| crystal | space group | system | theory | remark | result |
|---|---|---|---|---|---|
| Al2SbAs | P-4m2 | Cu incorporated on the Al sublattice (Cu_Al), ordered alloy | HSE06 | this method missed its lab check on levels | ZPL (e⁻ capture at q = -1) 0.37 eV; lattice relaxation energy for electron capture by the -1 charge state 0.16 eV; ⟨ħω⟩ (e⁻ capture, initial q = -1) 33 meV; lower bound on the HR factor for electron capture at charge -1 4.8; classical barrier height Eb for radiationless electron capture at defect charge -1 0.07 eV |
| hydrolysis of the Si–N bond in the silicon nitride cluster model SiF3-N(SiH3)2 by water in aqueous solution | - | associative pathway in pure water, 4 extra explicit H2O | r2SCAN-D4/SMD//B3LYP-D4 | this method missed its lab check; no saddle was found, so a constrained structure stands in for it | ΔG_TS1 relative to the sum of the isolated reactants (Si–O bond making, T = 25 °C) 30.7 kJ/mol |